First-principles data

- Ti4NbCo (#123): DFT (r2SCAN) lowest zone-center optical phonon frequency (negative if imaginary) 91.06 cm^-1
- PdCu2 (#164): SevenNet-0 (machine-learned potential) lowest zone-center optical phonon frequency (negative if imaginary) 71.81 cm^-1